Calculated properties

compound  space group  system  method  remark  energy relative to the P63mc phase [meV/atom]
2H-SiC  -  started as wurtzite  r2SCAN  doubtful: it includes the strain energy of another functional's geometry  3.95
2H-SnS2  -  -  LDA  -  -2.33
Mo1 N1  P63/mmc  -  PBE  doubtful: it includes the strain energy of another functional's geometry  12.09